Calculated properties

Y4Bi3As [Pm-3m] / DFT-LDA (remark: doubtful: it includes the strain energy of another functional's geometry) / energy of mixing from YAs and YBi in the Fm-3m structure 64.55 meV/atom